Simulation summary

According to r²SCAN+rVV10, a surface N atom (bonded to 2 H and 2 Si; donating 2 H bonds to O; 1.3 Å below the adsorbate-free surface's top heavy atom) beside intact adsorbed ZrCl4 on (0001) face of beta-Si3N4 bearing 6.0 OH and 6.0 NH species per square nanometre (0.67 nm⁻² coverage) (remark: the surface is metastable, as it has a lower form; a bond of the surface opens) has a r(N-H) of 1.03 Å, a r(N-Si) of 1.84 Å and a H···O length of the shortest donated hydrogen bond of 1.87 Å.